At the HISS level, an O vacancy with added 2 H near the interface of amorphous Al2O3 on ZnO(11-20) (ZnO side of interface 1, d = 0.5 Å) (remark: one site in one model; one charge is only metastable; the same calculation in HSE06 missed its lab check) shows a transition level above valence band of ZnO (+2/+1) of 5.84 eV and a transition level above valence band of ZnO (+2/0) of 3.66 eV.